Simulation summary

Q: What does optB88-vdW//rev-vdW-DF2 give for the reaction MoO2F2(g) + 1/3 CH3CH(CH3)OH(g) → Mo(s) + CO2(g) + 1/3 H2O(g) + 2 HF(g) (remark: this method missed its lab check, putting depositions too far uphill)?
A: The electronic energy of reaction is 1.95 eV, the Gibbs reaction energy at 200 °C, all gases at 1 bar each is 0.69 eV, the Gibbs reaction energy at 300 °C, all gases at 1 bar each is 0.44 eV and the Gibbs reaction energy at 400 °C, all gases at 1 bar each is 0.19 eV.